r²SCAN+D3(BJ) gives AgCu2BiF8 [I422] a largest spin moment on one atom of 0.762 μB.
PET-OMAD-S (machine-learned potential) gives K2PdS2 [Pbam] a volume of 24 Å³ per atom.